Computed values

Hole transport in marcasite-type FeP₂ was studied in r²SCAN + SOC (remark: The undoped crystal's own electrons and holes change the coefficient by 10 μV/K or more up to 10¹⁹ per cm³ at 600 K and up to 10²⁰ at 900 K, and the second set's often at heavier doping and lower temperature too. Those values, of which some even have their sign reversed, hang on the gap, and on giving electrons and holes the same relaxation time. r2SCAN usually makes a gap too narrow. HSE06 gives these bands a gap of 1.54 eV), where its Seebeck coefficient at 300 K (doping 1e+18 per cm³) equals 722 μV/K, its Seebeck coefficient at 300 K (doping 1e+19 per cm³) equals 524 μV/K, its Seebeck coefficient at 300 K (doping 1e+20 per cm³) equals 330 μV/K and its Seebeck coefficient at 300 K (doping 1e+21 per cm³) equals 160 μV/K.
Within DFT-r2SCAN, Tm6UO12 [R-3] is found to have a rms displacement along one axis at 298 K (Tm) of 0.065 Å, a rms displacement along one axis at 298 K (U) of 0.053 Å and a rms displacement along one axis at 298 K (O) of 0.081 Å.
Within DFT-r2SCAN, Zr₂Pt₂AlBi [I4̄2d] is found to have a vibrational free energy (50 K) of 29 meV/atom, a vibrational free energy (100 K) of 25 meV/atom, a vibrational free energy (200 K) of 6 meV/atom, a vibrational free energy (298 K) of -25 meV/atom, a vibrational free energy (600 K) of -163 meV/atom and a vibrational free energy (1000 K) of -404 meV/atom.
Within HSE06 + SOC, hole transport in LiSr₃NbO₆ [R3̄c] is found to have a Seebeck coefficient at 300 K (doping 1e+18 per cm³) of 716 μV/K, a Seebeck coefficient at 300 K (doping 1e+19 per cm³) of 517 μV/K, a Seebeck coefficient at 300 K (doping 1e+20 per cm³) of 321 μV/K and a Seebeck coefficient at 300 K (doping 1e+21 per cm³) of 139 μV/K.
Within DFT-r2SCAN, SrPd4O8 [R-3m] is found to have a mean phonon frequency (Sr) of 119 cm-1, a mean phonon frequency (Pd) of 235 cm-1 and a mean phonon frequency (O) of 448 cm-1.
Within r²SCAN + SOC, holes in BaCaTe2 [R-3m] is found to have a highest power factor over relaxation time (300 K) of 5.1 ×10¹⁰ W/(m K² s), a highest power factor over relaxation time (600 K) of 15 ×10¹⁰ W/(m K² s) and a highest power factor over relaxation time (900 K) of 26 ×10¹⁰ W/(m K² s).
Within HSE06 + SOC, SnGeTe2 [Pnma] is found to have a undoped conductivity over relaxation time (b, 300 K) of 0.00029 ×10¹⁸ per Ω m s, a undoped conductivity over relaxation time (b, 600 K) of 0.077 ×10¹⁸ per Ω m s and a undoped conductivity over relaxation time (b, 900 K) of 0.66 ×10¹⁸ per Ω m s.
Within DFT-r2SCAN, La₃BeScS₇ [P6₃] (at T = 600 K) is found to have a median free path (heat carriers) of 17 nm, a median speed (heat carriers) of 2.4 km/s and a median lifetime (heat carriers) of 6.3 ps.